When the C_{O}-Al_{Zr} complex in monoclinic ZrO₂ [P2₁/c, #14] (charge +3, on the O site with 3 Zr at 2.05 to 2.16 Å, atom: O with 1 C at 1.27 Å and 2 Zr at 2.18 to 2.37 Å, 1.3 Å from the defect) is calculated with r2SCAN ΔSCF (remark: such values missed their lab check), the oxygen 1s core-electron binding energy minus its value at the same site in the defect-free lattice is 3.39 eV, the O 1s core-level binding energy shift relative to the average over O sites in the perfect crystal is 3.16 eV, the initial-state contribution to the O 1s core-level shift relative to the same site in the perfect crystal is 2.73 eV and the final-state contribution to the O 1s core-level shift relative to the same site in the perfect crystal is 0.66 eV. We ran LAK ΔSCF on r2SCAN geometries on an O atom (neighbours Ga at 1.90 Å (which has 5 O), Zn at 1.93 Å (4 O), Zn at 1.97 Å (5 O), In at 2.64 Å (5 O); 2.66 Å from the defect) at an O vacancy (charge +2; the missing O was bonded to 2 In, 1 Ga and 1 Zn; nearest metals In at 2.4 Å, In at 2.5 Å, Ga at 2.6 Å, Zn at 2.9 Å and Zn at 3.0 Å) in In-Ga-Zn oxide (amorphous, 3:2:1 metal atomic ratio) (remark: not checked against measurements; a learned potential made the glass; without the cell's charged background, about 0.2 eV higher per unit of positive charge) and found that its O 1s binding energy relative to the average for oxygen in the defect-free film is 0.11 eV. We ran PBEsol ΔSCF on HSE06 geometries on an O atom (bonded to 3 Al at 1.74 to 1.90 Å; 2.2 Å from the defect's centre; 3.0 Å into the amorphous Al2O3 from the interface at the Ga face (0001) of Al0.25Ga0.75N) at an O vacancy (charge 0; 3.6 Å into the amorphous Al2O3 from the interface at the Ga face (0001) of Al0.25Ga0.75N) in a stack of Al₀.₂₅Ga₀.₇₅N(0001) with an overlayer of Al₂O₃ (remark: atoms' shifts narrowly missed their lab check; one small model of the interface; the glass has partly ordered) and found that its O 1s chemical shift relative to the same atom in the absence of the defect is 0.10 eV, its initial-state contribution to the O 1s core-level shift relative to the same atom without the defect is 0.30 eV and its final-state component of the O 1s CLS vs. the same atom in the defect-free cell is -0.20 eV. When an O atom (bonded to 3 Hf at 1.99 to 2.19 Å; 2.2 Å from the defect's centre; 3.6 Å into the amorphous HfO2 from the electrode's outer plane) at interstitial F (1.7 Å into the amorphous HfO2 from the electrode's outer plane) in a stack of TiN(001)/a-HfO₂/TiN(001) stack is calculated with r2SCAN ΔSCF (remark: atoms' shifts narrowly missed their lab check; one small model of the interface; the stack has a lower, rebuilt form; includes a wider rearrangement of the stack; atoms move off their sites; the shift's zero is unsure by a few tenths of an eV), the O 1s CLS vs. the mean BE 3–5.5 Å from the metal in defect-free a-HfO₂ is -0.43 eV. When an O atom (bonded to 1 H at 0.96 Å, 1 Zn at 1.96 Å and 2 In at 2.20 to 2.36 Å; bonded to the added H; 3.1 Å into the amorphous InGaZnO4 from the interface) at an O vacancy with added H (charge +3; 2.1 Å into the amorphous InGaZnO4 from the interface) in a stack of a-Al₂O₃/a-InGaZnO₄ stack is calculated with HSE06 ΔSCF (remark: atoms' shifts narrowly missed their lab check; one small model of the interface; includes a wider rearrangement of the stack; an unsure alignment; atoms move off their sites; the passivant doesn't stay bonded at the defect), the O 1s core-electron binding energy shift (ΔCEBE), zeroed at the interior average of the amorphous InGaZnO₄ film without the defect is 2.59 eV. When Ge on La's site next to N on O's site in hexagonal La2O3 [P-3m1] (charge +2, on the O site with 4 La at 2.37 to 2.45 Å, atom: O with 1 N at 1.52 Å and 5 La at 2.65 to 2.90 Å, 1.5 Å from the defect) is calculated with r2SCAN ΔSCF (remark: such values missed their lab check), the oxygen 1s core-electron binding energy minus its value at the same site in the defect-free lattice is 2.51 eV, the O 1s core-level binding energy shift relative to the average over O sites in the perfect crystal is 2.25 eV, the initial-state contribution to the O 1s core-level shift relative to the same site in the perfect crystal is 2.19 eV and the final-state contribution to the O 1s core-level shift relative to the same site in the perfect crystal is 0.32 eV. When an O atom (bonded to Mo; accepting an H bond from O; one of 2 alike) of intact adsorbed MoO2Cl2 on hydroxyl-terminated MgO(111) with 13.1 bridging OH groups per square nanometer (coverage 1.09 per nm²) is calculated with PBEsol ΔSCF on r2SCAN+rVV10 geometries (remark: not checked against measurements; a bond of the surface opens; less sure, as electrons probably drifted into a level that the hole pulls down), the O 1s core-electron binding energy shift (ΔCEBE) relative to O bound to Mo in an isolated MoO₂Cl₂ molecule is -4.14 eV. We ran PBEsol ΔSCF on r2SCAN geometries on an O atom (bonded to 1 Si at 1.66 Å and 1 Ta at 1.92 Å with an angle of 141°; 2.7 Å from the defect's centre; 2.2 Å into the amorphous SiO2 from the electrode's outer plane) at interstitial N (2.0 Å into the amorphous SiO2 from the electrode's outer plane) in a stack of amorphous SiO₂ sandwiched between TaN(001) electrodes with 4.0 additional O atoms/nm² (remark: atoms' shifts narrowly missed their lab check; one small model of the interface; atoms move off their sites; the shift's zero is unsure by a few tenths of an eV) and found that its O 1s CLS vs. the mean BE 3–5.5 Å from the metal in defect-free a-SiO₂ is -1.79 eV, its O 1s binding energy shift due to initial-state effects, taking as reference the mean line 3 to 5.5 Å from the metal in the defect-free amorphous SiO₂ layer is -0.19 eV and its total minus initial-state O 1s binding-energy shift, both referenced to the average 3–5.5 Å from the metal in amorphous SiO₂ without the defect is -1.60 eV.